First-principles data

amorphous Al2O3 surface with an OH density of 7.2 nm⁻², dicarbonyl(methylcyclopentadienyl)(nitrosyl)molybdenum adsorbed on a full inhibitor layer of acetic acid (bound by AcOH + OH* → C2H3O2* + H2O; 5.4 per nm²), 1.11 nm² cell
functional: transition-state theory on optB88-vdW//r²SCAN+rVV10
remark: not checked against measurements; one patch of a glass that a learned potential made; the reference layer relaxed to a lower form; the slab has a lower form; with estimated vibrations
Arrhenius activation energy of molecular desorption (250 °C): 0.72 eV
log10 of the rate constant of molecular desorption in s⁻¹ (150 °C): 9.3
log10 of the rate constant of molecular desorption in s⁻¹ (250 °C): 11.0
log10 of the rate constant of molecular desorption in s⁻¹ (350 °C): 12.1